[DFT (PBEsol)] VSi2, (0001) film, about 11 Å thick, with Mo for the outermost V (remark: doubtful): DOS within ~0.2 eV of E_F = 0.584 states/eV per atom